Computed values

The V_Ga–Sn_Ga center in beta-Ga₂O₃ (space group C2/m, #12) (charge 0, spin 1, on the Ga site with 4 O at a mean 1.84 Å and the Ga site with 4 O at a mean 1.84 Å, about C2h symmetry) was studied in hybrid DFT (HSE06), where its net spin on all the Ga atoms equals -0.03 electrons, its net spin on all the O atoms equals 2.03 electrons and its net spin on all the Sn atoms equals 0.00 electrons. Within hybrid DFT (HSE06), the V_N–Zn_Ga center in wurtzite GaN (charge state +1, total spin 1/2, point group approx. Cs) (remark: this charge is never the stable one) is found to have a net spin on all the Ga atoms of 0.58 electrons, a net spin on all the N atoms of 0.34 electrons and a net spin on all the Zn atoms of 0.09 electrons. The Ta_Zr–Ga_Zr center in monoclinic O₂Zr (charge state -1, total spin 1/2, approximate point group C1) was studied in r2SCAN on HSE06 geometries, where its net spin on all the Ga atoms equals 0.00 electrons, its net spin on all the O atoms equals 0.25 electrons, its net spin on all the Ta atoms equals 0.55 electrons and its net spin on all the Zr atoms equals 0.19 electrons. Ga on Si's site next to Se on Si's site in diamond cubic Si (space group Fd-3m) (charge 0, spin 1/2, about C3v symmetry) was studied in DD-PBE0 on HSE06 geometries (remark: probably depends on the cell's size), where its net spin on all the Ga atoms equals 0.03 electrons, its net spin on all the Se atoms equals 0.04 electrons and its net spin on all the Si atoms equals 0.94 electrons.